Simulation summary

Q: What does r²SCAN+D3(BJ)-ATM give for a Ga atom occupying a Zn lattice site in La6Ru2Zn [No. 12] (on 1 of 4 sublattice sites) (remark: doubtful: it includes the strain energy of another functional's geometry)?
A: The substitution energy is -0.64 eV.

Task: estimate the PET-OMat-S (machine-learned potential) result for a W atom occupying a Ti lattice site (14-fold site) in Ti3MnRh2 [No. 123] (on 1 of 12 sublattice sites) (remark: doubtful: it relaxed to a cell whose proportions differ from the given one's by over 8%).
Answer: substitution energy 1.49 eV

Q: What does r2SCAN give for a Cd atom occupying a Mg lattice site (next to 3 Ir and 5 Rh) in Mg4IrRh3 [No. 166] (on 1 of 16 sublattice sites)?
A: The substitution energy is 0.93 eV.

Q: What does HSE06 give for Zn substituting for Cu in LaYAgCu [P4mm] (1 in 8) (remark: doubtful: it includes the strain energy of another functional's geometry)?
A: The substitution energy is -0.31 eV.

Q: What does SevenNet-0 (machine-learned potential) give for a Cd atom occupying a Cu lattice site in stannite Cu2HgGeS4 [No. 121] (on 1 of 8 sublattice sites)?
A: The substitution energy is -0.28 eV.

Q: What does HSE06 give for a Mo atom occupying a Ta lattice site in Bi3TaO7 [No. 20] (on 1 of 4 sublattice sites) (remark: doubtful: it includes the strain energy of another functional's geometry)?
A: The substitution energy is 3.90 eV.

Q: What does MACE-MPA-0 (machine-learned potential) give for a Li atom occupying a Mn lattice site in B2 NiMn (on 1 of 16 sublattice sites)?
A: The substitution energy is 0.09 eV.

Q: What does LDA give for a C atom occupying a N lattice site in ZrTiN [No. 59] (on 1 of 8 sublattice sites) (remark: doubtful: it includes the strain energy of another functional's geometry)?
A: The substitution energy is 2.62 eV.